DFT results

Task: estimate the r2SCAN+rVV10 result for the (10-10) surface of cinnabar (HgS) (space group P3221) (ending in half a plane of S over Hg).
Answer: γ_surf 0.33 J/m^2